r2SCAN run on InGa3Te4 (space group I-42m) finished: formation energy per atom = -0.24 eV/atom
PBEsol run on rhombohedral YAlO3 (yttrium orthoaluminate) (space group R-3c) finished: formation energy per atom = -3.39 eV/atom; vs expt.: YAlO3 (perovskite, Pnma): formation enthalpy = -1813.4 kJ/mol, or -3.7589 eV/atom (298 K)
rev-vdW-DF2 run on trigonal ordered Hf0.5Zr0.5N (space group P-3m1) (remark: doubtful: it includes the strain energy of another functional's geometry) finished: formation energy per atom = -2.03 eV/atom
r2SCAN run on trigonal KAlMo2O8 (potassium aluminum molybdate) (space group P-3m1) finished: formation energy per atom = -2.49 eV/atom
LDA run on orthorhombic ordered Sn0.5Ge0.5Se (space group Pmc21) (remark: doubtful: it includes the strain energy of another functional's geometry) finished: formation energy per atom = -0.27 eV/atom
BLYP run on Sc3In5BAl3N12 (space group P31m) (remark: doubtful: it includes the strain energy of another functional's geometry) finished: formation energy per atom = -0.88 eV/atom
PBEsol run on monoclinic CoIrSi2 (space group P21) (remark: doubtful: it includes the strain energy of another functional's geometry) finished: formation energy per atom = -0.64 eV/atom
PBEsol run on Ti2VMoSi8 (space group C222) finished: formation energy per atom = -0.61 eV/atom